Calculated properties

Task: estimate the PET-OMat-S (machine-learned potential) result for Y₅Sc₃C₂N₂S₄ (Cm, monoclinic).
Answer: bulk modulus 114 GPa

Q: What does EAM (force field) give for MoW₄Al (C2/m, monoclinic)?
A: The bulk modulus is 242 GPa.